TM predicts that monoclinic GaAlNAs (Cc) (remark: doubtful) has a m_e* of 0.18 m_e.

r²SCAN gives rhombohedral Pb₃SnSe₃Te (R3m) a m_e* of 0.16 m_e.

TM gives trigonal Cd₅MgSTe₅ (P3m1) a m_e* of 0.13 m_e.

GAM gives rhombohedral Ba₂YSbO₆ (R-3) a m_e* of 0.42 m_e.

DFT-LDA predicts that Cs3AuSeS (R3c) has a m_e* of 0.42 m_e.

HSE predicts that cubic Ca₂TiGeO₆ (Fm-3m) has a m_e* of 1.36 m_e.

r2SCAN+SOC predicts that orthorhombic LuScS₂F₂ (Imma) has a m_e* of 0.47 m_e.

DFT-LDA gives rhombohedral Mg₂CdZnS₄ (R3m) a m_e* of 0.27 m_e.

TASK predicts that monoclinic Cu₂CaSnSSe₃ (Cm) has a m_e* of 0.29 m_e.

TASK gives monoclinic scandium vanadate (P2/c) (remark: doubtful) a m_e* of 3.35 m_e.

r²SCAN gives monoclinic In₄SnO₈ (C2/m) a m_e* of 0.23 m_e.

r²SCAN gives hexagonal RbCsSc₂S₄ (P-6m2) a m_e* of 0.64 m_e.

DFT-LDA predicts that Sb3AsO4F4 (P1) (remark: doubtful) has a m_e* of 0.80 m_e.

optB88-vdW predicts that cubic Ba₂RuH₆ (Fm-3m) has a m_e* of 1.09 m_e.

GGA-PBEsol predicts that LiHgBiF6 (P3) has a m_e* of 1.80 m_e.

r²SCAN predicts that monoclinic CaCdC₄N₄S₄ (C2) (remark: doubtful) has a m_e* of 1.70 m_e.

GGA-PBEsol gives trigonal K₂CuIrH₆ (P-3m1) a m_e* of 0.71 m_e.

GGA-PBEsol gives orthorhombic RbKAuAs (Amm2) a m_e* of 0.29 m_e.

HSE gives rhombohedral Sr₃VBiO₈ (R3m) a m_e* of 0.43 m_e.

GGA-PBEsol predicts that monoclinic CaInLiS₃ (C2/m) has a m_e* of 0.84 m_e.

GGA-PBEsol predicts that tetragonal Ba₄HfGe₃O₁₂ (P4/mmm) has a m_e* of 0.30 m_e.

rVV10 predicts that rhombohedral Ba₂GeI₆ (R-3m) has a m_e* of 0.43 m_e.

vdW-DF2 predicts that trigonal Be₃Cd₃SeTe₅ (P3m1) has a m_e* of 0.10 m_e.

r²SCAN gives monoclinic KNaYScSe₄ (P2/m) (remark: doubtful) a m_e* of 0.72 m_e.

PBEsol+SOC gives trigonal MgCd₂STe₂ (P3m1) a m_e* of 0.10 m_e.

rVV10 gives trigonal Hf₂Zr₂S₃Se₅ (P3m1) a m_e* of 0.50 m_e.

GAM gives rhombohedral Cd₂HgZn₂S₅ (R3m) a m_e* of 0.14 m_e.

GGA-PBEsol gives cubic Cs₂CdZnF₆ (Fm-3m) a m_e* of 0.40 m_e.

HISS gives tetragonal MgHg₄Se₂Te₃ (I-4m2) a m_e* of 0.06 m_e.

rVV10 gives WMo2SSe5 (Cm) (remark: doubtful) a m_e* of 0.65 m_e.

GAM gives tetragonal In₂Al₂PSb₃ (P-4m2) (remark: doubtful: the gap is so narrow that the bands may be inverted) a m_e* of 0.03 m_e.

r²SCAN gives trigonal GaB₂P₃ (P3m1) a m_e* of 0.33 m_e.